Computed values

r2SCAN predicts that an O atom (bonded to 3 In and 1 Ga; 3.26 Å from the defect) at interstitial H (charge -1; as a hydroxyl; nearest metals Ga at 2.5 Å, Zn at 2.6 Å, Zn at 2.7 Å, In at 2.7 Å and Zn at 2.8 Å) in InGaZnO₄ quenched into the amorphous state at 270 K ps⁻¹ (remark: not checked against measurements; a learned potential made the glass; it may ionize in a larger cell; metals trap two of the electrons, and in HSE06 such forms are almost never as stable as charge +1; includes a lasting rearrangement of the glass; without the cell's charged background, about 0.2 eV higher per unit of positive charge; with the core hole its sign may differ) has an initial-state O 1s binding-energy shift (relative to its element's mean in the defect-free film) of -0.16 eV and an initial-state O 1s binding-energy shift (relative to the same atom without the defect) of 0.15 eV.